At the GGA-PBEsol level, monoclinic Ag2CdSiSSe3 (space group No. 8) shows a mh* (harmonic average over directions) of 0.658 m_e, a shear modulus (VRH average) of 16.05 GPa, a Young's modulus (Voigt–Reuss–Hill average) of 44.12 GPa, a polycrystalline Poisson's ratio ν (Hill average) of 0.375 and a polycrystalline longitudinal elastic wave velocity vl of 3.852 km s⁻¹.